Within hybrid DFT (HSE06), RbPbBr3 (Pnma) is found to have a calculated band gap of 2.9 eV.

Within an optimally tuned hybrid with spin-orbit coupling, bismuth chloride (P$\bar{3}$, no. 147) is found to have a calculated band gap of 4.6 eV.

Within DFT-PBE, BaRh$_{3}$B$_{2}$ (P6/mmm, no. 191) is found to have a calculated band gap of 0.0 eV.

Eu$_{2}$BeSiF$_{2}$ (R3m, no. 160) was studied in DFT (r2SCAN), where its calculated band gap equals 0.0 eV.

CsSi$_{2}$(NH)(NH$_{2}$)N$_{2}$ (P2$_{1}$, no. 4) was studied in r2SCAN+rVV10, where its calculated band gap equals 3.8 eV.

Within hybrid DFT (HSE06), Ba$_{2}$SiSe$_{4}$ (P2$_{1}$/m, no. 11) is found to have a calculated band gap of 3.3 eV.

Within DD-RSH-CAM with spin-orbit coupling, TlBiCl$_{6}$ (C2/m, no. 12) is found to have a calculated band gap of 3.2 eV.

Within r2SCAN+rVV10, PbAl(OH)$_{2}$F$_{3}$ (P$\bar{1}$, no. 2) is found to have a calculated band gap of 5.0 eV.